Computed values

According to a mean-field microkinetic model on RPBE//rev-vdW-DF2 (worse than guessing on published processes), thermal ALD of W on W(110) from WCl5, then chd (doses: 10 Pa for 2 s then 100 Pa for 10 s, with 5 s purges, chd: 1,3-cyclohexadiene) (remark: this model missed its lab check; etching; that may be false, as this functional puts deposition too far uphill; etching may be this functional's error) has a net W growth per cycle (400 °C) of -0.44 atoms/nm².